First-principles data

amorphous InGaZnO$_{4}$ with a low mass density of 5.24 g cm⁻³, O atom (bonded to 2 In and 1 Ga at 1.90 to 2.12 Å), defect-free, melt-quenched sample 4 by LAK on r2SCAN geometries (remark: such values missed their lab check; a learned potential made the glass) => quadrupole coupling C_Q of ¹⁷O 3.36 MHz
amorphous indium zinc oxide with an atomic In:Zn ratio of 1:5, O atom (bonded to 1 In and 3 Zn; 3.51 Å from the defect) at an O vacancy (charge +2; the missing O was bonded to 3 In; nearest metals In at 2.1 Å, In at 2.3 Å, In at 2.9 Å, Zn at 2.9 Å and Zn at 3.1 Å) by HSE06 on r2SCAN geometries (remark: such values missed their lab check; a learned potential made the glass; includes a lasting rearrangement of the glass) => quadrupole coupling C_Q of ¹⁷O 1.87 MHz
a-InGaZnO (In:Ga:Zn = 4:1:1), O atom (bonded to 2 In and 1 Ga at 1.85 to 2.09 Å), defect-free, melt-quenched sample 4 by r2SCAN with semicore states (remark: such values missed their lab check; a learned potential made the glass) => quadrupole coupling C_Q of ¹⁷O 5.93 MHz
amorphous In-Ga-Zn oxide (In:Ga:Zn = 1:1:4), O atom (bonded to 1 In, 1 Ga and 1 Zn; 3.71 Å from the defect) at interstitial H (charge -1; as H on metal; nearest metals Zn at 1.6 Å, Zn at 1.9 Å, Zn at 2.6 Å, Zn at 2.8 Å and Zn at 2.9 Å) by HSE06 on r2SCAN geometries (remark: such values missed their lab check; a learned potential made the glass; usually not the lowest form at this charge; includes a lasting rearrangement of the glass) => quadrupole coupling C_Q of ¹⁷O 4.77 MHz
a-InGaZnO (In:Ga:Zn = 5:1:6), O atom (bonded to 1 In and 3 Zn; 3.38 Å from the defect) at interstitial H (charge +1; as a hydroxyl; nearest metals Zn at 2.5 Å, Zn at 2.6 Å, In at 2.7 Å, In at 3.0 Å and Zn at 3.3 Å) by HSE06 on r2SCAN geometries (remark: such values missed their lab check; a learned potential made the glass) => quadrupole coupling C_Q of ¹⁷O 3.07 MHz
a-InGaZnO (In:Ga:Zn = 3:1:2), O atom (bonded to 1 In, 1 Ga and 2 Zn; 2.79 Å from the defect) at an O vacancy holding two H (charge +2; as one H on metal and a hydroxyl; the missing O was bonded to 1 In, 1 Ga and 2 Zn; nearest metals Zn at 1.7 Å, Ga at 2.0 Å, Zn at 2.1 Å, In at 3.0 Å and Ga at 3.4 Å) by HSE06 on r2SCAN geometries (remark: such values missed their lab check; a learned potential made the glass; includes a lasting rearrangement of the glass) => quadrupole coupling C_Q of ¹⁷O -2.74 MHz
a-InGaZnO (In:Ga:Zn = 1:2:1), O atom (bonded to 1 In and 2 Ga; 2.75 Å from the defect) at an O vacancy holding two H (charge 0; as two H on metals; the missing O was bonded to 1 In, 2 Ga and 1 Zn; nearest metals Ga at 1.8 Å, Ga at 2.1 Å, In at 2.1 Å, Zn at 2.6 Å and Zn at 3.6 Å) by HSE06 on r2SCAN geometries (remark: such values missed their lab check; a learned potential made the glass) => quadrupole coupling C_Q of ¹⁷O 6.49 MHz
amorphous In-Ga oxide (In:Ga = 1:1), O atom (bonded to 2 In and 1 Ga at 1.87 to 2.09 Å), defect-free, quenched sample 3 by HSE06 on r2SCAN geometries (remark: such values missed their lab check; a learned potential made the glass) => quadrupole coupling C_Q of ¹⁷O 3.35 MHz
amorphous In-Ga oxide (In:Ga = 1:2), O atom (bonded to 3 In and 1 Ga; 3.63 Å from the defect) at interstitial H (charge +1; as a hydroxyl; nearest metals Ga at 2.4 Å, Ga at 2.5 Å, In at 2.6 Å, In at 2.9 Å and In at 3.1 Å) by HSE06 on r2SCAN geometries (remark: such values missed their lab check; a learned potential made the glass) => quadrupole coupling C_Q of ¹⁷O 2.82 MHz
a-InGaZnO (In:Ga:Zn = 1:1:2), O atom (bonded to 1 In, 1 Ga and 1 Zn; 3.45 Å from the defect) at interstitial H (charge +1; as a hydroxyl; nearest metals Zn at 2.3 Å, Zn at 2.5 Å, Ga at 2.5 Å, In at 2.9 Å and Ga at 3.0 Å) by HSE06 on r2SCAN geometries (remark: such values missed their lab check; a learned potential made the glass) => quadrupole coupling C_Q of ¹⁷O 5.07 MHz
In$_{2}$O$_{3}$ in the amorphous state, O atom (bonded to 4 In at 2.08 to 2.37 Å), defect-free, melt-quenched sample 2 by LAK on r2SCAN geometries (remark: such values missed their lab check; a learned potential made the glass) => quadrupole coupling C_Q of ¹⁷O -2.58 MHz
a-InGaZnO (In:Ga:Zn = 1:3:6), O atom (bonded to 2 Ga and 1 Zn; 2.97 Å from the defect) at interstitial H (charge -1; as H on metal; nearest metals Ga at 1.6 Å, Ga at 2.3 Å, Zn at 2.6 Å, Zn at 3.1 Å and Zn at 3.3 Å) by r2SCAN meta-GGA (remark: such values missed their lab check; a learned potential made the glass; usually not the lowest form at this charge) => quadrupole coupling C_Q of ¹⁷O 4.83 MHz, field-gradient asymmetry η 0.35